DFT-LDA run on zinc blende ZnO doped with 33.3% Ca on the cation sites, stress-free, one quasi-random Zn32Ca16O48 cell (remark: not checked against measurements) finished: energy relative to the wurtzite phase = 38.9 meV per formula unit
r²SCAN run on Gd-doped layered hexagonal AlN (33.3% of cation sites, layers held flat), stress-free, one quasi-random Al32Gd16N48 cell (remark: not checked against measurements) finished: energy relative to the wurtzite phase = 254.3 meV per formula unit
r2SCAN+rVV10 run on rs-AlN with 12.5% Hf and 4.17% charge-compensating vacancies on the cation sites, stress-free, one quasi-random Al40Hf6N48 cell (remark: this method missed its lab check) finished: energy relative to the wurtzite phase = 204.7 meV per formula unit
GGA-PBEsol run on B3-type GaN with cation-site occupancies of 4.17% Ca and 2.08% Nb, stress-free, one quasi-random Ga45Ca2NbN48 cell (remark: not checked against measurements) finished: energy relative to the wurtzite phase = 27.7 meV per formula unit
HSE06 on r2SCAN+rVV10 geometries run on zinc blende AlN with O on 6.25% of the anion sites and compensating vacancies on 2.08% of the cation sites, stress-free, Al47N45O3 cell (remark: not checked against measurements) finished: energy relative to the wurtzite phase = 55.6 meV per formula unit
DFT-LDA run on Sc-doped layered hexagonal GaN (45.8% of cation sites, layers held flat), stress-free, one quasi-random Ga26Sc22N48 cell (remark: not checked against measurements) finished: energy relative to the wurtzite phase = 87.1 meV per formula unit
DFT-LDA run on Sc-doped rocksalt GaN with 25% of the cation sites substituted, stress-free, one quasi-random Ga36Sc12N48 cell (remark: the same calculation in r2SCAN+rVV10 missed its lab check) finished: energy relative to the wurtzite phase = 415.8 meV per formula unit
DFT-LDA run on zinc blende Al0.67Sc0.33N doped with 16.7% B on the cation sites, stress-free, one quasi-random Al24Sc16B8N48 cell (remark: not checked against measurements) finished: energy relative to the wurtzite phase = 128.4 meV per formula unit
r²SCAN run on zinc blende Ga0.75Sc0.25N doped with 2.08% Lu on the cation sites, stress-free, one quasi-random Ga35Sc12LuN48 cell (remark: not checked against measurements) finished: energy relative to the wurtzite phase = 56.8 meV per formula unit
r2SCAN+rVV10 run on layered hexagonal AlN (layers constrained to be planar) with 8.33% of all cations replaced by B, exclusively in alternate basal planes, stress-free, Al44B4N48 cell (remark: not checked against measurements) finished: energy relative to the wurtzite phase = 263.9 meV per formula unit
r²SCAN run on B3-type GaN with cation-site occupancies of 8.33% Mg and 8.33% Ti, stress-free, one quasi-random Ga40Mg4Ti4N48 cell (remark: not checked against measurements) finished: energy relative to the wurtzite phase = 8.5 meV per formula unit
GGA-PBEsol run on layered hexagonal (held flat) GaN with Ca on 16.7% of the cation sites and Ta on 8.33% of the cation sites, stress-free, one quasi-random Ga36Ca8Ta4N48 cell (remark: not checked against measurements) finished: energy relative to the wurtzite phase = 295.4 meV per formula unit